YCu5Te (P4/mmm) by LDA → DOS within ~0.2 eV of EF 0.463 states/eV per atom
ordered In₀.₅Ga₀.₅P₀.₂₅Sb₀.₇₅ (R3m, rhombohedral) by MACE-MPA-0 (machine-learned potential) (remark: without LO-TO splitting) → top zone-centre optical mode 305 cm^-1